PBEsol+SOC run on NiCs₂Cl₅ (space group I4mm) finished: magnetic moment = 0.1 μB per atom
DFT (PBEsol) run on SnHfS₂ (space group R3̄m) finished: cell parameter a = 3.475 Å, c = 26.06 Å
TM run on In₃YLa₂Te₆ (space group C2/m), neutral Te antisite on the In site (Te_In) (site 1 of 2), 36-atom simulation cell finished: theoretical widest DOS gap near the Fermi level EF = 0.318 eV, theoretical HOMO-LUMO gap = 0.000 eV
r2SCAN meta-GGA run on Pt₅Co, film with its surfaces parallel to the (110) planes, approximately 8 Å thick, {100} in cubic notation finished: mean density of states in a window of roughly ±0.2 eV centred on EF = 1.044 states/eV per atom, electron spin polarization in an energy window around EF = -14.46 %, largest on-site spin moment = 2.285 μ_B
BEEF-vdW run on rhombohedral Sb (space group R-3m) finished: mean density of states in a window of roughly ±0.4 eV centred on EF = 0.194 states/eV per atom
DFT (PBEsol) run on UOTe (space group P4/nmm), Cl substituting for O, 1 in 8 finished: net spin magnetization integrated over the cell = 16.94 μ_B, largest on-site spin moment = 1.748 μ_B
GAM run on HgNaPO₄ (space group Cmcm), substitutional F impurity at the O site (F_O) (site 2 of 2), 1 in every 16 substituted (remark: doubtful: it includes the strain energy of another functional's geometry) finished: substitution energy E_sub = -0.7 eV
r2SCAN meta-GGA run on TaVO₄ (space group I4̄m2), substitutional Cd impurity at the vanadium site (Cd_V), 1 in every 5 substituted finished: cell parameter a = 3.910 Å, c = 9.880 Å, average distance from the dopant site to its 6 nearest neighbors = 2.235 Å, relative change in volume per atom = 3.721 %
DFT (PBEsol) run on Y2C (space group Fd-3m), (001) surface, 12.8 Å film finished: surface energy per unit area = 1.0 J/m2
MACE-MPA-0 (machine-learned potential) run on TaNb3Mn2Ru6 (space group I4mm) finished: V/N = 15 Å3/atom
HSE06 hybrid DFT run on Pt₂YGe (space group Pnma) (remark: doubtful: it includes the strain energy of another functional's geometry) finished: ΔHf = -1.2 eV per atom
AM05 run on TiIrCo4 (space group F-43m), Cu substituting for Co, 1 in 16 (remark: doubtful: it includes the strain energy of another functional's geometry) finished: substitution energy E_sub = 0.4 eV
DFT (PBEsol) run on WTa₅ (space group Cmmm), (100) surface, 13.8 Å slab finished: mean density of states in a window of roughly ±0.2 eV centred on EF = 1.204 states/eV per atom
PBEsol+D3(BJ) run on Sb₂SeTe₂ (space group P1̄), 2D slab, thickness 1 layer (remark: doubtful: it includes the strain energy of another functional's geometry) finished: ΔHf = 0.0 eV per atom
PBEsol0 run on Bi₂Au₃Na₂Rb (space group R3̄m), substitutional Cs impurity at the Rb site (Cs_Rb), 1 in every 4 substituted (remark: doubtful) finished: theoretical widest DOS gap near the Fermi level EF = 1.187 eV, theoretical HOMO-LUMO gap = 1.187 eV
DFT (PBEsol) run on Ag2HgSnS3Te (space group Cm), (010) surface, 8.2 Å film finished: theoretical smallest direct gap = 1.282 eV